First-principles data

initially bare MgO(100), then modified (O replaced by 2 Cl: 5.7 per nm²), recoil ejection of Mg from the surface, kick along the outward normal to the Mg atom, which has 6 Mg-Cl bonds to the surface and lies 1.42 Å below the highest atom, 1.41 nm² cell at 0 K / r²SCAN / mean length of its Mg-Cl bonds to the surface (before the kick): 2.57 Å / Bader charge of the kicked Mg (before the kick): 1.70 e / mean Bader charge of the Cl bonded to it (before the kick): -0.85 e